Calculations on Bi_Li in ferroelectric LiNbO3 (sublattice concentration 1/8) with r2SCAN (remark: doubtful: the moment doesn't fit the electron count, so bands are partly filled on this k-mesh) yield a net spin magnetization integrated over the cell of 0.741 μB and a maximum local spin moment of 0.072 μB.
With r2SCAN0, we obtain for Cd3HgBeSTe4 (Pm, monoclinic) a calculated Eg of 1.93 eV.
With r2SCAN, we obtain for neutral Va_Fr in francium lead fluoride (FrPbF3) (R3c, rhombohedral) (30 atoms per supercell) (remark: doubtful: the moment doesn't fit the electron count, so bands are partly filled on this k-mesh) a net spin magnetization integrated over the cell of 0.556 μB and a maximum local spin moment of 0.083 μB.
With r2SCAN, we obtain for Sr2RuTlO6 (C2/m) (remark: not the ground state) a maximum local spin moment of 1.790 μB.
With BEEF-vdW, we obtain for Ta_Nb in niobium molybdenum boride (NbMoB2) (Amm2, orthorhombic) (sublattice concentration 1/7) (remark: doubtful: it includes the strain energy of another functional's geometry) a substitution energy E_sub of -0.03 eV.
With PET-OMAD-S+D3(BJ) (machine-learned potential), we obtain for CdHg4SeTe4 (Imm2, orthorhombic) (remark: without LO-TO splitting) a highest-frequency Γ mode without LO–TO splitting of 164 cm⁻¹.
Calculations on the (110) facet of BeCN2 (I-42d, tetragonal) (t_film = 13.6 Å) with r2SCAN+D4 (remark: doubtful: it includes the strain energy of another functional's geometry) yield a surface energy of 0.44 J/m2.
With r2SCAN+D3(BJ), we obtain for a neutral I-on-Cl antisite (1-fold site) in ICl (Cm) (32-atom cell) a calculated width of the largest electronic gap close to EF of 1.746 eV and a calculated HOMO-LUMO energy gap ΔEHL of 1.746 eV.
With HISS, we obtain for the (010) surface of Y3Sc7 (C2/m) (4.7 Å film) a calculated Eg of 0.00 eV.
With optPBE-vdW, we obtain for Zn_Ir in intermetallic Cr3Ir (Pm-3n, cubic) (sublattice concentration 1/8) a DOS within ~0.4 eV of EF of 1.355 states/eV per atom.
Calculations on the (100) facet of rubidium copper oxide (RbCuO2) (C2/c, monoclinic) (t_film = 15.9 Å) with MACE-MPA-0 (machine-learned potential) yield a surface energy of 0.57 J/m2.
With HSE06, we obtain for neutral Va_S (next to 2 La and 4 Y) in lanthanum yttrium sulfide (La3Y5S8) (R-3m, rhombohedral) (32 atoms per supercell) a DOS within ~0.4 eV of EF of 0.401 states/eV per atom.